| Compound | Space group | System | Theory | Remark | Result | lab value |
|---|---|---|---|---|---|---|
| MnP | - | film with its surfaces parallel to the (001) planes, about 9 Å thick | RPBE | - | WF 4.8 eV | - |
| orthorhombic Zr3HfO8 | Pmm2 | - | DFT (r2SCAN) | - | calculated maximum bandgap in the neighbourhood of the Fermi energy 4.713 eV; calculated HOMO-LUMO energy gap ΔEHL 4.713 eV | - |
| tetragonal CuMnAl2(110) surface | P4/mmm | 4.0 Å film | DFT (PBEsol) | - | surface energy per unit area 1.7 J m-2 | - |
| monoclinic AlGa4As5 | Cm | - | PET-OMat-S (machine-learned potential) | - | Debye characteristic temperature from elastic data 328.0 K | - |
| CdPtY | - | film with its surfaces parallel to the (110) planes, about 8 Å thick, with Mg for the outermost Cd | DFT (PBEsol) | - | density of electronic states g(E) within roughly 0.2 eV on either side of the Fermi level 0.628 states/eV per atom | - |
| trigonal SnSi4C5 | P3m1 | neutral antisite silicon on the carbon sublattice (site 4 of 5), 40-atom cell, from the pure elements | DFT (PBEsol) | - | ΔEf 3.6 eV | - |
| monoclinic SnHfPb2Ag4Se8 | C2 | - | DFT (PBE) | - | direction-averaged hole mass mh (harmonic mean) 0.748 m0; energy of mixing ΔE_mix (reference states: Ag2PbSnSe4 and Ag2PbHfSe4, both in space group I-4) -1.375 meV/atom | - |
| 2H-MoS2 | P63/mmc | neutral Mo vacancy, under +2.4% of biaxial strain in the (0001) plane, 24-atom cell, Mo-rich | PBE+D3(BJ) | - | ΔEf 6.8 eV | - |
| orthorhombic MoHfSi(001) surface | Pnma | 12.2 Å film | DFT (PBEsol) | - | mean nearest-neighbour (NN) spacing 2.564 Å; slab thickness d between the centres of the outermost atoms 10.55 Å; min. internuclear distance 2.474 Å | - |
| rhombohedral MoNaO2(11-20) surface | R-3m | 8.5 Å film | DFT (PBE) | - | WF 2.3 eV | - |
| wurtzite GaAs(10-10) surface | P63mc | 13.7 Å film | DFT-LDA | - | surface energy per unit area 0.7 J m-2 | GaAs (zinc-blende, F-43m): surface energy 0.86 J/m² ((110) face) |
| trigonal Cd2SrAs2(10-11) surface | P-3m1 | 3.4 Å film | HSE06@PBE | - | EA 2.9 eV | - |
| rhombohedral Nb2BiTaLi4O12 | R3 | - | DFT (r2SCAN) | doubtful: it includes the strain energy of another functional's geometry | energy of mixing ΔE_mix (reference states: Li2TaNbO6 and Li2BiNbO6, both in space group R3) 2.276 meV/atom | - |
| YGaAlN3 | P21 | - | DFT (PBE) | - | cell parameter a 5.858 Å; cell length b 5.225 Å; lattice parameter c 5.910 Å; density ρ 4.811 g/cc; mean nearest-neighbour (NN) spacing 1.973 Å; cell angle beta (conventional cell) 119.7 ° | - |
| MoReS3Se | P3m1 | As substituting for Se, 1 in 4 | PBE+rVV10L | doubtful: the cells may differ in a second way, such as a distortion that only some of them made, so their differences needn't come from the stated change | density of electronic states g(E) within roughly 0.4 eV on either side of the Fermi level 0.266 states/eV per atom | - |
| 3R-WS2 | R3m | sheet, 2 layers | revTPSS | doubtful | EA 4.0 eV | - |